When neutral interstitial H in MnCoNi6 in C2/m (32-atom host supercell) is calculated with DFT-LDA, the DOS near EF (about ±0.4 eV) is 1.418 states/eV per atom, the spin polarisation in the vicinity of the Fermi level is -30.06 %, the total spin magnetic moment of the cell is 31.36 μ_B and the largest atomic spin magnetic moment is 2.974 μ_B.
We ran r²SCAN on a neutral missing Se atom (site 1 of 2) in La4BiAsSe2 in P2/m (32-atom host supercell) and found that its DOS near EF (about ±0.4 eV) is 0.508 states/eV per atom.
We ran GGA-PBEsol on TaVW4 in P4/mmm and found that its DOS near EF (about ±0.4 eV) is 0.479 states/eV per atom.
We ran GGA-PBEsol on HfZr3Ir4Sn4 in Pm and found that its DOS near EF (about ±0.4 eV) is 0.501 states/eV per atom and its ΔE_mix vs. Pnma HfIrSn and Pnma ZrIrSn is 0.017 meV atom⁻¹.